{"compound": "TaNb2CN2", "space_group": "Imm2, #44", "method": "PET-MAD-S 1.6 (machine-learned potential)", "formation enthalpy [eV/atom]": -1.03}